Within r2SCAN, Bi2Cu2O2TeS (102) (space group P4mm, No. 99) (terminated by Cu over O and S, from the bulk band edges) is found to have an ionization potential (IP) of 4.32 eV.
Within r2SCAN, ordered ZrAsTe0.5Se0.5 (001) (space group Imm2, No. 44) (terminated by Te over Zr and, on the other side, terminated by Se over Zr) is found to have an averaged surface energy E_surf of 1.10 J m-2 and a mean surface stress (f_xx + f_yy)/2 (tension positive) of 1.4 N/m.
baddeleyite titanium(IV) oxide (010) (terminated by a half-occupied layer of O over O, from the bulk band edges) was studied in r2SCAN, where its ionization potential (IP) equals 8.06 eV. Experiment gives TiO2 (anatase, I41/amd) an ionisation energy of 7.3 eV (valence band maximum relative to vacuum).
A neutral missing oxygen atom in tellurium(IV) oxide (TeO2) (space group Fdd2, No. 43) (O-rich) was studied in r2SCAN, where its formation energy of the unrelaxed defect equals 3.05 eV and its ΔM_tot equals 0.0 μB.
Within r2SCAN with HSE06 band edges, a europium dopant on a lanthanum site in rubidium lanthanum tungstate (RbLaW2O8) (space group C2/m, No. 12) is found to have a spectral width of the emission at T = 300 K (h⁺ capture, initial q = -1) of 0.47 eV.
A random mixed crystal of LaxY1−xVO3 (x = 0.25) (space group P21/c, No. 14) was studied in r2SCAN+U, where its E_form equals -3.27 eV per atom.
Within r2SCAN+rVV10, Ag2GeTe2Se (110) (space group Cmc21, No. 36) (terminated by GeTeSe over Ag) is found to have a shift of the outer Te atoms toward the vacuum, relative to the slab midplane of 0.11 angstrom, a shift of the outer Se atoms toward the vacuum, relative to the slab midplane of 0.17 angstrom and a shift of the outer Ge atoms toward the vacuum, relative to the slab midplane of -0.61 angstrom.
TaRuSb (110) (space group F-43m, No. 216) (terminated by TaRuSb over TaRuSb, from the bulk band edges) was studied in HSE06, where its ionization potential (IP) equals 4.64 eV.
A neutral missing molybdenum atom in ordered W0.5Mo0.5 (space group Cmmm, No. 65) (Mo-rich) was studied in r2SCAN, where its formation energy of the unrelaxed defect equals 3.43 eV and its ΔM_tot equals 0.0 μB.
Within r2SCAN with HSE06 band edges, Ge on Sb's site in half-Heusler NbRuSb (space group F-43m) (in the growth that favours it most) is found to have a defect formation energy at mid-gap of 0.46 eV.
Within r2SCAN, Be(i) diffusion in 3C-carborundum (q = +2) (remark: this method missed its lab check) is found to have an E_m (3D) of 2.61 eV.
Within r2SCAN with HSE06 band edges, a missing nitrogen atom in Y4N2S3 (space group Pnnm, No. 58) (remark: further charges may be stable) is found to have a ZPL (h⁺ capture at q = +2) of 1.25 eV, a structural relaxation energy after a defect of charge +2 captures a hole of 0.70 eV, a ⟨ħω⟩ (h⁺ capture, initial q = +2) of 33 meV, a lower-bound estimate of the Huang–Rhys parameter S for hole trapping in charge state +2 of 21.2, a crossing-point barrier for nonradiative multiphonon hole capture by the center in charge state +2 of 0.11 eV and an E_em (radiative h⁺ capture, initial charge +2) of 0.55 eV.